According to GLLB-SC, orthorhombic Sc2S2Te in No. 71 (+3% biaxial strain in the (001) plane) has a hole conductivity effective mass (directional harmonic mean) of 0.361 m_0. At the DFT (PBEsol) level, wurtzite CdSe in No. 186 shows a hole conductivity effective mass (directional harmonic mean) of 0.175 m_0. In experiments on it, the hole mass is 0.6 m_e (density-of-states). At the r2SCAN+D3(BJ) level, triclinic SiH3F2NOS in No. 2 (at 0.5 GPa) (remark: doubtful) shows a hole conductivity effective mass (directional harmonic mean) of 3.383 m_0. At the SCC-DFTB+LJ (tight binding) level, triclinic C22H12S4 in No. 2 (at 1 GPa) (remark: doubtful) shows a hole conductivity effective mass (directional harmonic mean) of 3.968 m_0. At the DFT (LDA) level, AlGaSe2 in Cm shows a hole conductivity effective mass (directional harmonic mean) of 0.373 m_0. According to SCAN+rVV10, chrysene (C18H12) (at 0.5 GPa) has a hole conductivity effective mass (directional harmonic mean) of 1.853 m_0. At the DFT (r2SCAN) level, 21H-SiC (+2% biaxial strain in the (0001) plane, other dimensions held) shows a hole conductivity effective mass (directional harmonic mean) of 0.548 m_0, a total energy per atom referenced to zero strain of 15.55 meV per atom and an average in-plane normal stress (+ tensile, − compressive) of 11.54 GPa. As measured, unstrained SiC (α, hexagonal, P63mc) has a hole mass of 1 m_e. At the r2SCAN+D3(BJ) level, K2TlPO4 in Imm2 (remark: doubtful) shows a hole conductivity effective mass (directional harmonic mean) of 1.428 m_0. At the DFT (LDA) level, FeSn2C6P6 in P-31m (remark: doubtful: the gap is so narrow that the bands may be inverted) shows a hole conductivity effective mass (directional harmonic mean) of 0.359 m_0. At the DFT (PBEsol) level, rhombohedral AgBiS2 in No. 166 shows a hole conductivity effective mass (directional harmonic mean) of 0.257 m_0. According to DFT (r2SCAN), Ba3Mg4Zn2Sb6 in P31m (-0.8% uniaxial strain along [11-20]) has a hole conductivity effective mass (directional harmonic mean) of 0.217 m_0, a total energy per atom referenced to zero strain of 0.430 meV per atom and a tension-positive uniaxial stress of -0.528 GPa. According to DFT (PBEsol), orthorhombic InCuPbS3 in No. 63 has a hole conductivity effective mass (directional harmonic mean) of 1.322 m_0. According to HSE06+D3, triclinic C19H14F6N2 in No. 2 (at 0.5 GPa) (remark: doubtful) has a hole conductivity effective mass (directional harmonic mean) of 4.821 m_0. According to rVV10, triclinic C2H6N10O2 in No. 2 (remark: doubtful) has a hole conductivity effective mass (directional harmonic mean) of 3.762 m_0. At the DFT (PBEsol) level, Ag2MgCl2Br2 in Cmmm (remark: doubtful) shows a hole conductivity effective mass (directional harmonic mean) of 0.538 m_0. According to DFT (LDA), F in Fmmm (at 2 GPa) has a hole conductivity effective mass (directional harmonic mean) of 1.372 m_0. According to LAK, rhombohedral BaGa2P2O7 in No. 155 (remark: doubtful: the cell's symmetry or starting geometry may have kept it from a lower structure) has a hole conductivity effective mass (directional harmonic mean) of 1.204 m_0. At the DFT (r2SCAN) level, CsCrS2O8 in P-3 (remark: doubtful) shows a hole conductivity effective mass (directional harmonic mean) of 6.974 m_0. According to hybrid DFT (HSE06), rhombohedral CaSbO3 in No. 148 (remark: doubtful) has a hole conductivity effective mass (directional harmonic mean) of 1.208 m_0. According to r2SCAN+rVV10, orthorhombic C6H6 in No. 61 (+1.5% biaxial strain in the (010) plane) has a hole conductivity effective mass (directional harmonic mean) of 2.312 m_0. At the MS0 level, triclinic C26H26Br2N2S3 in No. 2 (remark: doubtful) shows a hole conductivity effective mass (directional harmonic mean) of 7.372 m_0. At the DFT (r2SCAN) level, rhombohedral Cd2HfTiO6 in No. 146 (+3% uniaxial strain along [0001]) (remark: doubtful) shows a hole conductivity effective mass (directional harmonic mean) of 1.715 m_0. At the rSCAN level, Mg2SeS in Pmc21 shows a hole conductivity effective mass (directional harmonic mean) of 1.021 m_0 and a median photon energy of the optical transitions of 7.196 eV. According to DFT (r2SCAN), Ag4Cd2SiGeS8 in Pm (+2% biaxial strain in the (001) plane, other dimensions held) has a hole conductivity effective mass (directional harmonic mean) of 1.031 m_0, a total energy per atom referenced to zero strain of 6.913 meV per atom and an average in-plane normal stress (+ tensile, − compressive) of 2.449 GPa. At the EV93 level, C16H8N2 in P-1 (at 2 GPa) shows a hole conductivity effective mass (directional harmonic mean) of 2.547 m_0. According to vdW-DF3-opt2, rhombohedral Ga2AlB2N5 in No. 160 has a hole conductivity effective mass (directional harmonic mean) of 0.700 m_0. According to DFT (LDA), rhombohedral MgB2GeO6 in No. 148 (+1.5% shear strain between [1-100] and [0001]) has a hole conductivity effective mass (directional harmonic mean) of 1.528 m_0, a total energy per atom referenced to zero strain of 0.483 meV per atom and a σ_shear of 1.205 GPa. At the r2SCAN+rVV10 level, monoclinic C3H6O in No. 14 (at 3 GPa) shows a hole conductivity effective mass (directional harmonic mean) of 4.144 m_0. At the rVV10 level, triclinic SbPbF7 in No. 2 (remark: doubtful) shows a hole conductivity effective mass (directional harmonic mean) of 3.258 m_0. At the MVS level, tetragonal K2HgSiTe4 in No. 121 (+1.5% uniaxial strain along [001]) (remark: doubtful) shows a hole conductivity effective mass (directional harmonic mean) of 0.790 m_0. According to DFT (PBEsol), orthorhombic Rb2CsNbO4 in No. 40 has a hole conductivity effective mass (directional harmonic mean) of 2.529 m_0 and a total-energy difference E − E(ordered I-42m) of 16.87 meV per atom. At the DFT (PBEsol) level, tetragonal Pb2ZnGe2O7 in No. 113 (on the lattice of Ca2ZnGe2O7) shows a hole conductivity effective mass (directional harmonic mean) of 2.749 m_0.